r2SCAN meta-GGA predicts that Np-237 Mossbauer data on FrNp2O6 in P-1, No. 2 has an average isomer shift relative to NpAl2 of -46 mm/s.

r2SCAN meta-GGA gives Co2Pt3Cu in P4/mmm a Co-site μ_spin magnitude (incl. SOC) of 2.21 Bohr magnetons and a total spin magnetic moment with spin-orbit coupling of 5.12 μB per formula unit.

r2SCAN meta-GGA gives YAu2Ga2 in P4/nmm, No. 129 a plasma frequency of 5.69 eV, a square root of the mean-square Fermi velocity of 7.66 ×10⁵ m/s, a product of electrical resistivity ρ and carrier mean free path λ of 12.2 ×10⁻¹⁶ Ω m², a min. plasma freq. of 5.28 eV, an ωp,max of 5.88 eV and a figure of merit ρλ along the optimal transport axis of 11.2 ×10⁻¹⁶ Ω m².

r2SCAN meta-GGA gives Hf6WZn5 in Cmmm, No. 65 a mean Bader atomic volume of hafnium of 15.9 Å³, a mean Bader atomic volume of tungsten of 24.9 Å³ and a mean Bader atomic volume of zinc of 18.8 Å³.